{"compound": "amorphous indium gallium zinc oxide with an atomic ratio of In:Ga:Zn = 3:1:2", "system": "In atom (with a share of the trapped electrons; neighbours O at 2.16, 2.20, 2.30 and 2.37 Å; nearest metal In at 2.81 Å; 4.07 Å from the defect) at interstitial H (charge -1; as a hydroxyl; nearest metals In at 2.6 Å, In at 2.7 Å, In at 3.0 Å, In at 3.0 Å and In at 3.1 Å)", "method": "HSE06 on r2SCAN geometries", "remark": "such values missed their lab check, which had only other elements; a learned potential made the glass; the structure isn't a minimum in HSE06; it may ionize in a larger cell; metals trap two of the electrons, and in HSE06 such forms are almost never as stable as charge +1; includes a lasting rearrangement of the glass", "¹¹⁵In C_Q [MHz]": 279, "asymmetry parameter η of the electric field gradient tensor": 0.83}
{"compound": "a-InGaZnO4 (low density, 5.24 g/cc)", "system": "In atom (bonded to 4 O; to 5 O without the defect; 3.16 Å from the defect) at an O vacancy (charge +2; the missing O was bonded to 3 In and 1 Zn; nearest metals In at 2.4 Å, In at 2.6 Å, Zn at 2.8 Å, In at 3.2 Å and Zn at 3.3 Å)", "method": "LAK on r2SCAN geometries", "remark": "such values missed their lab check, which had only other elements; a learned potential made the glass; includes a lasting rearrangement of the glass", "¹¹⁵In C_Q [MHz]": 202}
{"compound": "amorphous indium gallium zinc oxide with an atomic ratio of In:Ga:Zn = 2:1:2", "system": "In atom (bonded to 5 O; to 6 O without the defect; 3.61 Å from the defect) at an O vacancy (charge +2; the missing O was bonded to 2 In and 2 Zn; nearest metals Zn at 1.8 Å, In at 2.3 Å, Zn at 2.9 Å, In at 2.9 Å and Zn at 3.2 Å)", "method": "LAK on r2SCAN geometries", "remark": "such values missed their lab check, which had only other elements; a learned potential made the glass", "¹¹⁵In C_Q [MHz]": -230}
{"compound": "a-In-Zn-O (cation ratio In:Zn = 5:1)", "system": "In atom (bonded to 6 O; 3.96 Å from the defect) at interstitial H (charge -1; as H on metal; nearest metals In at 1.9 Å, In at 2.0 Å, In at 2.7 Å, In at 2.9 Å and In at 3.4 Å)", "method": "LAK on r2SCAN geometries", "remark": "such values missed their lab check, which had only other elements; a learned potential made the glass; usually not the lowest form at this charge; includes a lasting rearrangement of the glass", "¹¹⁵In C_Q [MHz]": 238}